{"formula": "KCrV2O7", "sg": "P2/c", "xc": "r2SCAN+U", "energy above the hull (EAH) [meV/atom]": 2, "crystal density [g/cc]": 3.84}
{"formula": "HfZrCSb", "sg": "P63mc", "xc": "DFT-r2SCAN", "cell volume per atom [A^3/atom]": 17.7}
{"formula": "ScCu4Zn8", "sg": "I4/mmm", "xc": "DFT-r2SCAN", "volume-normalised absorption cross-section of a small spherical particle in water over 400–700 nm [μm²/μm³]": 19, "volume-normalised absorption cross-section of a small spherical particle in water over 700–1350 nm [μm²/μm³]": 3.1}
{"formula": "tetragonal Ag2ScGaSe4", "sg": "I-4, tetragonal", "xc": "r2SCAN+rVV10", "calculated volume deformation potential of the minimum direct band gap [eV]": -2.16, "bulk modulus −V(∂P/∂V) [GPa]": 57.8}
{"formula": "orthorhombic Rb2TeSe2", "sg": "Cmc21, orthorhombic", "xc": "r2SCAN+SOC", "valence-band spin splitting [meV]": 0.00, "conduction-band spin splitting Δ_c [meV]": 20, "k-linear conduction-band spin-splitting coefficient [eV Å]": 0.61}
{"formula": "Y5ZnSe4", "sg": "I4/m", "xc": "DFT-r2SCAN", "N(E_F) [per eV per atom]": 0.30}
{"formula": "triclinic CaAs2S4", "sg": "P1, triclinic", "xc": "r2SCAN+rVV10", "m_e* [m_0]": 0.35}
{"formula": "monoclinic RbPuV2O8", "sg": "C2/m, monoclinic", "xc": "DFT-r2SCAN", "E_f [eV per atom]": -2.67}
{"formula": "monoclinic TiVAl", "sg": "C2/m, monoclinic", "xc": "DFT-r2SCAN", "elastic constant C46 [GPa]": -1.3}
{"formula": "rhombohedral Ba2Pd6SiAs", "sg": "R-3m, rhombohedral", "xc": "DFT-r2SCAN", "CIE 1976 lightness": 74, "CIELAB red-green coordinate a*": -1, "CIE b*": 0.00, "CIELAB chroma C*": 1}
{"formula": "tetragonal Nb5RuPt4", "sg": "P4/mmm, tetragonal", "xc": "DFT-r2SCAN", "rigidity modulus [GPa]": 100, "Young modulus [GPa]": 264, "ν": 0.32, "crystal density [g/cc]": 13.9, "bulk modulus −V(∂P/∂V) [GPa]": 244, "universal anisotropy factor A_U": 1.0}
{"formula": "monoclinic Sb2AsP", "sg": "Cm, monoclinic", "xc": "DFT-HSE06", "calculated electronic band gap [eV]": 0.39}
{"formula": "orthorhombic NiGeTe", "sg": "Pmn21, orthorhombic", "xc": "DFT-r2SCAN", "average QTAIM atomic volume of Ni [Å³]": 13.3, "average QTAIM atomic volume of Ge [Å³]": 18.5, "average QTAIM atomic volume of Te [Å³]": 25.6}
{"formula": "orthorhombic SrCa2Ga2Si2", "sg": "Immm, orthorhombic", "xc": "DFT-r2SCAN", "strontium electric field gradient (V_zz) [×10²¹ V/m²]": -3.41, "η_Q(Sr)": 0.36, "Sr quadrupolar coupling magnitude [MHz]": 25.1, "highest pure quadrupole resonance frequency of strontium [MHz]": 4.15, "calcium electric field gradient (V_zz) [×10²¹ V/m²]": -0.47, "η_Q(Ca)": 0.70}
{"formula": "orthorhombic TaFeAs", "sg": "Pnma, orthorhombic", "xc": "DFT-r2SCAN", "net magnetic moment μ [Bohr magnetons per atom]": 0.00}
{"formula": "tetragonal LaMnGa6", "sg": "P4/mmm, tetragonal", "xc": "DFT-r2SCAN", "plasma frequency ω_p [eV]": 4.50, "√⟨v_F²⟩ [×10⁵ m/s]": 6.92, "figure of merit ρ_0λ [×10⁻¹⁶ Ω m²]": 18.2, "ω_p,min [eV]": 4.10, "maximum Drude plasma frequency [eV]": 4.68, "product of resistivity and electron mean free path along the most favourable axis [×10⁻¹⁶ Ω m²]": 17.2}
{"formula": "orthorhombic V3Fe4Al", "sg": "Pmmm, orthorhombic", "xc": "DFT-r2SCAN", "μ_0M [T]": 0.44, "spin polarisation at the Fermi level [%]": -19}
{"formula": "monoclinic Hf2S3", "sg": "C2/m, monoclinic", "xc": "DFT-r2SCAN", "remark": "metallic, and in good metals electrons carry most of the heat", "bulk modulus divided by modulus of rigidity": 1.65, "longitudinal wave speed c_L [km s⁻¹]": 4.65, "speed of sound (transverse waves) [km s⁻¹]": 2.69, "mean acoustic wave velocity [km s⁻¹]": 2.99, "Debye temperature (Θ_D) [K]": 329, "minimum lattice thermal conductivity [W m⁻¹ K⁻¹]": 0.76}
{"formula": "Mg4PdIn3", "sg": "P4/mmm", "xc": "DFT-r2SCAN", "imaginary part of the dielectric constant due to interband transitions at 0.5 eV": 82, "imaginary part of the dielectric constant due to interband transitions at 0.75 eV": 47, "imaginary part of the dielectric constant due to interband transitions at 1 eV": 55, "imaginary part of the dielectric constant due to interband transitions at 1.25 eV": 52, "imaginary part of the dielectric constant due to interband transitions at 1.5 eV": 26, "imaginary part of the dielectric constant due to interband transitions at 2 eV": 15}
{"formula": "NbPd9Sb2", "sg": "P4/mmm", "xc": "DFT-r2SCAN", "calculated band gap with SOC [eV]": 0.00}
{"formula": "orthorhombic Ni2Pt", "sg": "Cmcm, orthorhombic", "xc": "DFT-r2SCAN", "elastic constant C44 [GPa]": 110, "elastic constant C55 [GPa]": 121, "elastic constant C66 [GPa]": 124}
{"formula": "tetragonal Ti2Pd5Cu", "sg": "I4/mmm, tetragonal", "xc": "DFT-r2SCAN", "reflectance dip wavelength [nm]": 410, "dip reflectivity R_dip [%]": 58}
{"formula": "monoclinic Hf2CoIn", "sg": "C2/m, monoclinic", "xc": "DFT-r2SCAN", "mean ε2 over 800–2500 nm (interband only, no Drude term)": 36}
{"formula": "hexagonal U3TiSb5", "sg": "P63/mcm, hexagonal", "xc": "r2SCAN+rVV10", "ρλ figure of merit along the worst transport axis [×10⁻¹⁶ Ω m²]": 50.0, "degree of transport spin polarisation [%]": -39}